Q: What does rev-vdW-DF2 give for the band of the symmetric Ga-C stretch of CH3 bonded to Ga (mixed with the Ga-O stretch of O bonded to Ga and Si; motion of the slab's own bonds; 2 modes per cell) at the reacting site after the step O-SiMe3* + GaMe3 → O-GaMe2* + SiMe4 (earlier: SiMe3(NMe2) binds at O-H and loses NMe2 as HNMe2) on hydroxylated α-cristobalite SiO₂(101) (single silanols, 4.9 OH/nm²) (slab model with a cell area of 1.6 nm²) (remark: the product may have lower forms)?
A: The avg. bond length (stretching bonds) is 1.956 angstrom.